formula, space group, system, functional, result
ZnBiInS4, Imma, "neutral In vacancy, 28-atom cell, from the pure elements", PET-OMat-S (machine-learned potential), formation energy E_f 4.0 eV
9R-BaRuO3, R-3m, "Sr substituting for Ba (site 2 of 2), 1 in 6", HSE06, D(E) averaged from about 0.4 eV below to about 0.4 eV above EF 0.330 states/eV per atom